At the PBEsol level, cubic LiLuPtIn [F-43m] shows a density of 11.31 g/cm^3 and a density of states at the Fermi level of 0.66 per eV per atom. According to r2SCAN, orthorhombic Hf6CoSi3 [Immm] has a density of 11.31 g/cm^3, a ΔE vs. competing phases of 123 meV per atom, an atomisation energy per atom of 6.32 eV atom⁻¹ and a density of states at the Fermi level of 0.76 per eV per atom.